DFT results

At the HSE06 level, a vanadium-on-aluminum substitution in zinc-blende AlP in No. 216 (remark: this method missed its lab check) shows a lowest stable defect charge state of -1 e.
At the DD-RSH-CAM level, interstitial B in Dy2O3 in Ia-3 (remark: a lower state may be missing; a charge may not be stable; this method missed its lab check) shows a lowest stable defect charge state of -3 e.
According to r2SCAN+rVV10 with HSE06 band edges, Cu on Hf's site in 1T-HfS2 in P-3m1 (remark: a lower state may be missing; this method missed its lab check) has a lowest stable defect charge state of -3 e.
At the HSE06 level, Cu on Si's site in Si2CN4 in Aea2 (remark: the carriers may be the host's own; a charge may not be stable; this method missed its lab check) shows a lowest stable defect charge state of -3 e.
According to DD-RSH-CAM, a rhenium-on-aluminum substitution in Al3InAs4 in No. 215 (an ordered alloy) has a lowest stable defect charge state of -1 e.
According to HSE06, an iridium-on-yttrium substitution in trigonal YOF (remark: a further charge may be stable) has a lowest stable defect charge state of -2 e.
At the r2SCAN+rVV10 with HSE06 band edges level, a fluorine-on-selenium substitution in cristobalite-like GeSe2 in No. 122 (remark: a charge may not be stable; this method missed its lab check) shows a lowest stable defect charge state of -3 e.
At the r2SCAN with HSE06 band edges level, a platinum-on-barium substitution in tetragonal TiBaO3 (remark: the perfect host is probably unstable at 0 K; a further charge may be stable) shows a lowest stable defect charge state of 0.00 e.